Computed values

LC-ωPBE-D3(BJ)/SMD//B3LYP-D4 run on Si–H bond breaking in the silicon cluster model Si(SiH₃)₂(OH)–H by the F⁻ anion and NH₄⁺ cation in aqueous solution, 3 further explicit waters, etchant at 1 mol/L, its parts already together, associative path (remark: this method missed its lab check) finished: largest free energy barrier at 25 °C measured from the reactants or any preceding minimum = 78.4 kJ mol⁻¹, log10(k_Eyring/s⁻¹) per bond at 25 °C with 1 mol/L pre-associated etchant = -0.9
transition-state theory on r²SCAN+rVV10 run on organosilicate glass (SiCOH) with CH3/Si = 1/3 (Si₃₀C₁₀O₅₅H₃₀ model), reaction Si-CH3 + H2S → Si-SH + CH4 of one molecule with one Si-CH3 bond, at one 1.83 Å bond picked as typical, with the attacked Si bonded to 3 O and 1 C, and the leaving C to 3 H and 1 Si at angles of 110°, 111° and 112° to the bond (remark: not checked against measurements; the glass is a bond-switching model; no tunnelling or back reaction) finished: log10 of the frequency factor in s⁻¹ at 25 °C, zero-point term included = 11.6, decadic logarithm of the rate coefficient in s⁻¹ for a molecule in the site neighbouring the bond at 400 °C = -9.2, log10 of the reaction rate per bond in s⁻¹ at 400 °C, in equilibrium with the gas at 1 bar = -12.5, log10 of the frequency factor in s⁻¹ at 400 °C, zero-point term included = 11.2, decadic logarithm of the rate coefficient in s⁻¹ for a molecule in the site neighbouring the bond at 900 °C = -0.7, log10 of the reaction rate per bond in s⁻¹ at 900 °C, in equilibrium with the gas at 1 bar = -4.9
DFT-r2SCAN run on a-In-Ga-O (cation ratio In:Ga = 1:2), Ga atom (bonded to 4 O; 2.35 Å from the defect) at an O vacancy holding two H (charge +2; as one H on metal and a hydroxyl; the missing O was bonded to 2 In and 1 Ga; nearest metals Ga at 1.9 Å, In at 2.3 Å, In at 2.4 Å, In at 3.4 Å and Ga at 3.5 Å) (remark: not checked against measurements; a learned potential made the glass; includes a lasting rearrangement of the glass; without the cell's charged background, about 0.2 eV higher per unit of positive charge; with the core hole its sign may differ) finished: initial-state Ga 1s core-level shift (CLS) from the mean Ga binding energy in the defect-free film = 0.14 eV, ΔEB(Ga 1s, initial state) with respect to the same site in the defect-free cell = 0.24 eV
ωB97M-V/SMD//B3LYP-D4 with no outer waters run on the aqueous conversion of [Co(C3H4N2)2(OH)(H2O)2]⁺ (trigonal bipyramidal, quartet, ligand bound by 2 ring N, protonated at ring N ×2) to [Co(C3H4N2)2(OH)(H2O)]⁺ (tetrahedral, quartet, ligand bound by 2 ring N, protonated at ring N ×2), balanced by liquid water; ligand, in any protonation state: imidazole (remark: not checked against measurements) finished: ΔG° at 25 °C = -6.5 kJ mol⁻¹
ωB97M-V//ωB97X-D3(BJ) run on the gas-phase reaction CoCp2 + Si(OCH3)(OSiH3)3 → Co(CH3O)Cp + Si(OSiH3)3(cyclo[CHCHCHCHCH]), second reactant: a molecular model of a methoxy group; surface modeled: silica (remark: not checked against measurements; the saddle lies below the separated products; another of the model's groups binds in the highest saddle, which may lie too low) finished: quartet-path enthalpy barrier at 298 K measured from the separated reactants = 111.5 kJ mol⁻¹
PBEsol ΔSCF on r²SCAN+rVV10 geometries run on clean Si₀.₅Ge₀.₅(100)-p(2×2) with buckled dimers, C atom (in CH3; bonded to 3 H, and to Si of the surface) of reacted GaMe3 (split into C2H6Ga (on Ge) and CH3 (on Si)), coverage 0.82 per nm² (remark: not checked against measurements; one random arrangement of the alloy; other products may be lower) finished: ΔEB(C 1s) relative to gas-phase TMGa (C bound to 3 H and Ga) = -0.87 eV
DD-PBE0 on HSE06 geometries run on cubic yttrium oxide, defect pair of a substitutional N impurity at the O site and an Y monovacancy, charge -1, spin 1/2, on the Y site with 6 O at a mean 2.28 Å, about C1 symmetry, nucleus: Y with 5 O at 2.21 to 2.34 Å and 1 N at 2.55 Å, 2.55 Å from the atom with the most spin (remark: this charge is never the stable one; the isotropic part lacks core polarization) finished: ⁸⁹Y isotropic hyperfine coupling constant = 5.88 MHz, ⁸⁹Y dipolar hyperfine coupling constant T (A∥ = A_iso + 2T) = -0.43 MHz
harmonic transition-state theory on rev-vdW-DF2 run on the reaction Mo(PF3)6* → Mo(PF3)5* + PF3* on Mo(110) precovered with 3.4 I per nm², 1.75 nm² cell (remark: this method missed its lab check on clean surfaces' barriers; an adsorbed state may be short-lived; the barrier may be too high, as the path starts above the reactants' lowest state; only an estimate, as no saddle converged) finished: log₁₀(k_−1/s⁻¹), reverse step, per site with θ = 1 for each reacting adsorbate, T = 300 °C = -17.3
DFT-r2SCAN run on bixbyite indium oxide, defect pair of a substitutional Mo impurity at the In site and a native O interstitial, charge 0, C1 symmetry, local vibrational mode: the 4th highest of 6, mostly of atoms other than the defect's O (remark: may lie within the host's longitudinal optical band) finished: fractional contribution to the kinetic energy of the mode from one oxygen atom located 2.65 Å from the defect oxygen = 0.02
rev-vdW-DF2 run on bare rutile TiO₂(110), ordered monolayer of the phosphonic acid C11H25O4P (R-PO(OH)2 → RPO3H* + H*, R = 11-hydroxyundecyl, H* on a surface anion), 2.61 molecules per nm², 1 per cell (remark: this kind of calculation missed its lab check; sensitive to the slab's thickness; such tilts were far too large) finished: polar angle of the tail axis measured from the substrate normal = 62 °
DFT-PBEsol run on Re cluster with 4 atoms on Rh(111), lowest form found, unreacted with the surface (remark: the same calculation in r2SCAN+rVV10 missed its lab check) finished: average adatom–adatom binding energy per atom of the cluster, isolated-adatom reference (positive = attractive) = 1.02 eV, reaction energy for cluster(N) → cluster(N−1) + isolated adatom, all adsorbed = 1.42 eV, per-atom energy with the bulk metal as zero = 1.68 eV, cluster binding energy per atom with respect to atoms in vacuum (> 0 if bound) = 7.11 eV, dissociation energy into adsorbed 2-atom and 2-atom clusters = 2.33 eV
r²SCAN+rVV10 run on amorphous Si₃₀B₈O₇₂ (borosilicate glass, 4 B : 15 Si), reaction Si-O + NH3 → Si-NH2 + H-O of one molecule with one Si-O bond, at one 1.62 Å bond picked for a low transition state, with the attacked Si bonded to 4 O, and the leaving O to 1 B and 1 Si at an angle of 126° to the bond, in the product (remark: the glass is a bond-switching model; other bonds change too) finished: partial charge of the attacked silicon from Bader analysis = 3.23 e, Bader charge q(O) of the leaving atom = -1.46 e, net Bader charge on the reacting molecule's N = -1.67 e, Bader charge q(H) of the transferred atom = 0.66 e
rev-vdW-DF2 run on SiOC(CF₃)(CHC(CF₃)(O)) adsorbed on the Ir(100) surface (remark: some starts fell apart, so it may be short-lived) finished: maximum C-F bond length within the adsorbate = 1.36 Å
r²SCAN-D4/SMD//B3LYP-D4 with 12 explicit outer waters run on [Mo(H₂O)₆]3+ + C₂H₄NO₂- = [Mo(C₂H₄NO₂)(H₂O)₄]2+ + 2 H₂O (aqueous), ligand, in any protonation state: glycinate (remark: the same calculation in ωB97M-V/SMD missed its lab check; the method's mean absolute error on like measurements is 2.9 log units) finished: decadic logarithm of the complexation constant at 25 °C = 8.3
r²SCAN + Landauer transport run on H-doped Σ5 (210)[001] symmetric tilt grain boundary in bcc W, interstitial, 1.11 solute atoms per nm² (remark: this method missed its lab check on pure metals' clean boundaries; may not be converged) finished: additional specific resistance due to the solute = 0 fΩ m², area-normalized resistance = 1.42 fΩ m², R̄ = 54.7 %, Landauer G/A = 0.3859 ×10¹⁵ S/m²
rev-vdW-DF2 run on Al(CH₃)₂Cl* → Al(CH₃)₂* + Cl* on Al/Ni-terminated NiAl(110) with 3.2 preadsorbed CH₂CHCH₂ per nm², 0.94 nm² cell (remark: the saddle has no imaginary mode on a rigid slab) finished: r(Al···Cl) of the scissile bond in the transition structure = 3.63 Å, net QTAIM charge on the adsorbate in the transition state = -0.22 e, ZPVE correction to the forward barrier height = -0.02 eV
PBEsol on r²SCAN geometries run on W2C (P-31m), V migration by the vacancy mechanism, on W's site, paired with a vacancy of W (remark: not checked against measurements; activation energies built on it missed their lab check) finished: activation energy for migration in the [001] direction = 2.61 eV, upper bound on the migration barrier for three-dimensional diffusion = 2.84 eV, highest transition-state energy among the impurity hops, referenced to the ground-state impurity–vacancy complex = 2.31 eV
ωB97M-V//ωB97X-D3(BJ) run on Al(CH₃)₂Cl + CF₃ → Al(CH₂)(CH₃)Cl + CHF₃ (abstraction, gas phase) finished: Eckart tunneling correction factor for the highest transition state at 100 °C = 6.6, Eckart tunneling correction factor for the highest transition state at 200 °C = 3.2, Eckart tunneling correction factor for the highest transition state at 300 °C = 2.2, Eckart tunneling correction factor for the highest transition state at 400 °C = 1.8
optB88-vdW//rev-vdW-DF2 run on CH₂N* dissociation to CH₂* + N* on the (110) face of Al-terminated D0₂₃ (ZrAl3-type) ZrAl₃ (remark: the same calculation in rev-vdW-DF2 missed its lab check) finished: activation energy (Ea) relative to the adsorbed reactant state = 1.25 eV
RPBE//rev-vdW-DF2 run on SiClCH₃* dissociation into CH₃* and SiCl* on the Co/Si-terminated CoSi₂(110) surface finished: activation energy (Ea) relative to the adsorbed reactant state = 0.94 eV
DFT-HSE06 run on interstitial hydrogen in amorphous gallium zinc oxide (Ga:Zn = 1:5), Fermi level at the conduction band minimum, against ½H2 (remark: a learned potential made the glass; not checked against measurements) finished: sample-to-sample standard deviation of the lowest-energy-site formation energy, charge state +1 = 0.20 eV
rev-vdW-DF2 run on β-Si₃N₄(0001) covered with NH₂ (6.0 nm⁻²) and NH (6.0 nm⁻²), band of the Si-N stretch of NH2 bonded to Si (3 modes per cell) at the reacting site before the step N-H* + Mo(NtBu)2(NMe2)2 → N-Mo(NtBu)2(NMe2)* + HNMe2, 1.5 nm² cell (remark: not checked against measurements) finished: out-of-plane IR intensity per cell = 62 km/mol
HSE06 ΔSCF on r²SCAN+rVV10 geometries run on hydroxylated (1̄11) surface of monoclinic HfO₂ with 2.3 terminal and 2.3 bridging OH groups per nm², O atom (in C4H13N2OZr; bonded to H and Zr) of the adsorbed product of the step O-Zr(NMe2)3* + H2O → O-Zr(NMe2)2(OH)* + HNMe2 (earlier: Zr(NMe2)4 binds at O-H and loses NMe2 as HNMe2), coverage 0.76 per nm² (remark: not checked against measurements; the product may have lower forms) finished: O 1s chemical shift referenced to the oxygen atom bonded to 2 H in the free H₂O molecule = -3.29 eV
r²SCAN+rVV10//rev-vdW-DF2 run on surface dissociation step CH₂N* + * → CH₂* + N* on Al/Ru-terminated RuAl(110) (remark: not checked against measurements; the slab's lower magnetic state isn't used) finished: ΔE of reaction with adsorbates at infinite separation = -0.14 eV
rev-vdW-DF2//r²SCAN+rVV10 run on initially bare rutile GeO2(110), after replacing 1.9 O per nm² by S, reaction O(surface) + H2S(g) → S(surface) + H2O(g), 1.07 nm² cell (remark: not checked against measurements; sensitive to the slab's thickness) finished: ΔEr averaged over coverage from 0 to this value = 0.01 eV, mean reaction energy between 0.9 nm⁻² and this coverage = 0.06 eV
rev-vdW-DF2 run on OH-terminated α-cristobalite SiO₂(101) with 4.9 single Si-OH groups per nm², band of the Si-O stretch of OH bonded to Si (mixed with the motion of the slab's own bonds; the higher in wavenumber of 2 such; one mode per cell) at the reacting site before the step O-HfCl3* + H2O → O-HfCl2(OH)* + HCl (earlier: HfCl4 binds at O-H and loses Cl as HCl), 1.6 nm² cell finished: average length of the stretching bonds = 1.625 Å
HSE06 on r²SCAN+rVV10 geometries run on bilayer of GaSe-type GaInTe2 (Te-In-Ga-Te from the bottom) on GaSe-type GaInTe2 (Te-Ga-In-Te from the bottom) in AbbA BaaB stacking, sites lettered from the bottom, anions in capitals (remark: not checked against measurements) finished: valence band edge vs. the vacuum level above the top surface (at 0.15 of the way along Γ→K) = -5.389 eV, contribution of layer 1 from the bottom to the valence band maximum = 50 %, contribution of layer 2 from the bottom to the valence band maximum = 50 %, M-valley conduction band edge Ec relative to the vacuum level on the upper side = -3.794 eV, fraction of the CBM probability density in layer 1 from the bottom = 50 %, fraction of the CBM probability density in layer 2 from the bottom = 50 %
r²SCAN on r²SCAN+rVV10 geometries run on amorphous Al₂O₃ surface at a coverage of 7.2 F atoms per nm², Ga atom (bonded to 3 C, and to O of the surface) of intact adsorbed GaEt3, coverage 0.90 per nm² (remark: one small patch, and a learned potential made the glass; the surface is metastable, as it has a lower form; a bond of the surface opens) finished: Ga Bader charge (ground state) = 1.29 e, Q_Bader of Ga (final state, incl. core-hole charge) = 1.54 e, change in adsorbate Bader electron population from the ground state to the core-hole state (overestimates electron transfer) = 0.15
rev-vdW-DF2 on r²SCAN+rVV10 geometries run on vitreous TeO₂, reaction Te-O + NH3 → Te-NH2 + H-O of one molecule with one Te-O bond, at one 2.03 Å bond picked as typical, with the attacked Te bonded to 4 O, and the leaving O to 2 Te at an angle of 123° to the bond (remark: the same calculation in r2SCAN+rVV10 missed its lab check on reaction energies; a learned potential made the glass; other bonds change too; the attacked bond doesn't fully break; the search may have missed a lower form) finished: energy change on reaction, starting from the free gas and the gas-free glass (negative when favoured) = 1.53 eV
DFT-HSE06 run on gallium nitride, defect pair of a substitutional Ca impurity at the Ga site and a substitutional Si impurity at the Ga site, charge +1, spin 1/2, about C1 symmetry, nucleus: N with 4 Ga at 1.93 to 1.96 Å, 2.89 Å from the atom with the most spin finished: l = 1 component of the spin population in the atom's PAW sphere = 0.045 electrons
DFT-PBEsol run on monolayer of SiS isostructural with SnS, in a form with the cell's two metals shifted opposite ways, on the polar form's lattice (remark: not checked against measurements; the gap closes away from the polar form, so it's sensitive to the k-mesh; the gap closes, so it's sensitive to the k-mesh) finished: ΔE vs. the polar structure = 368.38 meV per 4-atom cell
rev-vdW-DF2//r²SCAN+rVV10 run on unpassivated, adsorbate-free Ge(001) surface, 2×1, reaction Si2H6(g) → Si2H5* + H* (dissociative adsorption) at neighbouring atoms of two dimers in one row (bare Ge and bare Ge), 2.56 nm² cell (remark: not checked against measurements) finished: adsorption energy before reaction (negative if bound) = -0.47 eV, reaction energy ΔE, separated reactants → product = -1.11 eV